Computed values

A surface Ir atom (bonded to 9 Ir, and to Zr of the adsorbate; level with the adsorbate-free surface's top heavy atom; one of 2 alike) beside intact adsorbed Zr(NEtMe)4 on adsorbate-free Ir (111) facet (surface coverage 0.63 nm⁻²) was studied in r2SCAN+rVV10, where its shortest bond length Ir-Ir equals 2.68 Å, its longest bond length Ir-Ir equals 2.77 Å and its bond length Ir-Zr (to the adsorbate) equals 2.87 Å.